HSE06 run on Ti2CrMo3 [R-3m] finished: enthalpy of formation = 0.2 eV atom⁻¹
PBEsol+DMFT run on Sr2CuO3 [Immm], -2% biaxial strain in the (010) plane finished: largest long-lived d-shell local moment in the paramagnetic state = 0.115 μ_B, max. d-shell μ_inst = 0.756 μ_B, quasiparticle mass renormalization = 1.522
HSE06 run on Be₆TeO₅ [P31m, trigonal] finished: calculated band gap = 4.3 eV
PBEsol run on MnFeCoSn [Pmmm], on the lattice of MnCoRuSn finished: wavenumber of the lowest-lying optical phonon at the Brillouin zone centre (negative if imaginary) = 75.70 cm-1
r2SCAN run on Ti₃C₂N [P3̄m1, trigonal], uniaxially strained by +0.8% along [11̄00] finished: V/N = 10 Å^3/atom
PBEsol run on Zn₄Co₃Rh [P4/mmm, tetragonal] finished: net magnetic moment μ = 0.3 μ_B/atom
PBEsol run on CaSnC4N4S4 [C2] finished: enthalpy of formation = -0.1 eV atom⁻¹
PBEsol run on Si₃C [C2/m, monoclinic], +1.5% biaxial strain parallel to (001), zero out-of-plane strain (remark: doubtful) finished: maximum first-shell bond length around silicon = 2.563 Å